First-principles data

r²SCAN run on non-crystalline InGaZnO4 formed by cooling at 270 kelvin per picosecond, O atom (bonded to 1 In and 2 Ga; 3.57 Å from the defect) at interstitial H (charge -1; as a hydroxyl; nearest metals Ga at 2.5 Å, Zn at 2.6 Å, Ga at 2.6 Å, In at 2.8 Å and Ga at 3.0 Å) (remark: such values missed their lab check; a learned potential made the glass; metals trap two of the electrons, and in HSE06 such forms are almost never as stable as charge +1; includes a lasting rearrangement of the glass) finished: ¹⁷O quadrupolar coupling constant C_Q = 5.88 MHz, quadrupolar asymmetry parameter ηQ = 0.62